| formula | system | method | remark | result |
|---|---|---|---|---|
| amorphous gallium-zinc oxide (5:1 Ga:Zn) | Ga atom (neighbours O at 1.81, 1.85, 1.85 and 1.94 Å; nearest metal Ga at 2.83 Å; 2.6 Å from the defect) at interstitial H (charge +1; as a hydroxyl; nearest metals Ga at 2.5 Å, Ga at 2.6 Å, Ga at 3.1 Å, Ga at 3.4 Å and Ga at 3.5 Å) | DFT (r2SCAN) | such values missed their lab check; a learned potential made the glass | ⁷¹Ga QCC (C_Q) -24.1 MHz; η (EFG) 0.64 |
| amorphous indium-gallium oxide (1:5 In:Ga) | Ga atom (bonded to 4 O; 3.22 Å from the defect) at an O vacancy (charge +2; the missing O was bonded to 3 Ga; nearest metals Ga at 2.2 Å, Ga at 2.6 Å, Ga at 2.9 Å, Ga at 3.1 Å and Ga at 3.1 Å) | HSE06 on r2SCAN geometries | such values missed their lab check; a learned potential made the glass | ⁷¹Ga QCC (C_Q) 16.3 MHz |